r²SCAN gives Zr3AuN (space group Pm-3m, #221) a density of 9.159 g/cm^3, an average nearest-neighbor distance of 2.407 Å, an a-axis length of 4.446 Å and an avg. NN distance at the Zr site (2 neighbors) of 2.223 Å.
MACE-MPA-0 (machine-learned potential) predicts that CsPbInCl6 (space group P312, #149) has a mean atomic volume of 40 Å3/atom.
GGA-PBEsol gives BaLu2Se3 (space group P-3m1, #164) a N(E) within ~0.2 eV of E_F of 0.416 states/eV per atom, a G_H of 35.74 GPa, an E_Hill of 91.32 GPa, an elastic stiffness coefficient c11 of 111.5 GPa, an elastic stiffness coefficient c12 of 31.40 GPa and an elastic stiffness coefficient c13 of 58.37 GPa.
HSE06 predicts that In2AlGaS2TeSe (space group Pm) (remark: doubtful: it includes the strain energy of another functional's geometry) has a mixing energy relative to In2Ga2S2TeSe and In2Al2S2TeSe in the Pm structure of -8.984 meV atom⁻¹.
PBEsol on HSE06 bands + spin-orbit coupling predicts that YSc2InN4 (space group I4/mmm, #139) (+1% [110] uniaxial strain) has a directionally averaged electron mobility at 300 K of 216.7 cm²/Vs and an electron mobility parallel to the applied stress at 300 K of 297.9 cm²/Vs.
GGA-PBEsol gives BaAgBiSe3 (space group P2_1/m, #11) (remark: doubtful) an orientationally averaged effective hole mass (harmonic average) of 1.258 mₑ.
r²SCAN+D3(BJ) predicts that BiAsSe3 (space group R3m, #160) (external pressure of 2 GPa) (remark: without LO-TO splitting) has an ω_max(Γ) of 226 1/cm.
WC gives cubic LaAlO3 (space group Pm-3m) a calculated direct band gap of 3.553 eV. As measured, LaAlO3 (perovskite, R-3c) has a band gap of 5.6 eV.